Calculations on Zn3MgSe4 (space group No. 31) with hybrid DFT (HSE06) yield a computed minimum vertical gap between the valence and conduction bands of 2.79 eV.